DFT results

- ScYN₂ (space group C2/m, monoclinic): GGA-PBEsol average nearest-neighbor distance at the 6-coordinate Y site 2.378 Å
- Sc₂YAlN₄ (space group C2/m, monoclinic): GGA-PBE average nearest-neighbor distance at the 6-coordinate Y site 2.338 Å
- ScInYGaN4 (space group P2/m): GGA-PBEsol average nearest-neighbor distance at the 6-coordinate Y site 2.353 Å
- Sc₂YGa₃N₆ (space group Pm, monoclinic): GGA-PBEsol average nearest-neighbor distance at the 6-coordinate Y site 2.308 Å
- Sc₄YN₅ (space group C2/m, monoclinic): GGA-PBEsol average nearest-neighbor distance at the 6-coordinate Y site 2.341 Å
- Sc₂YAl₂N₅ (space group C2/m, monoclinic): GGA-PBE average nearest-neighbor distance at the 6-coordinate Y site 2.337 Å